First-principles data

1. •Ga≡N3 defect near the interface of Si3N4 on polar-face Al0.25Ga0.75N, 0.6 Å into the Al0.25Ga0.75N from interface 1, the metal face, (0001), of Al0.25Ga0.75N against Si3N4: DFT (r2SCAN) (remark: one site in one model; the defect moves or rebonds away from this site; the same calculation in HSE06 failed its lab check on Si and SiC) ε(+1/-1) − E_VBM, Al0.25Ga0.75N 2.01 eV
2. interstitial H near the interface of Al2O3 on Al0.25Ga0.75N(0001), 2.4 Å into the amorphous Al2O3 from interface 1, the Ga face, (0001), of Al0.25Ga0.75N against Al2O3, bonded to 1 O at charge +1, bonded to 3 Al at charge -1: TASK (remark: one site in one model; one charge is only metastable; its depth differs with its charge; the same calculation in HSE06 missed its lab check) ε(+1/0) − E_VBM, Al0.25Ga0.75N 4.33 eV
3. •Ga≡N3 defect near the interface of SiO2 on polar-face Al0.25Ga0.75N, 0.5 Å into the Al0.25Ga0.75N from interface 1, the metal face, (0001), of Al0.25Ga0.75N against SiO2: hybrid DFT (HSE06) (remark: one site in one model; this method failed its lab check on Si and SiC) ε(+1/0) − E_VBM, Al0.25Ga0.75N 3.16 eV, ε(0/-1) − E_VBM, Al0.25Ga0.75N 3.67 eV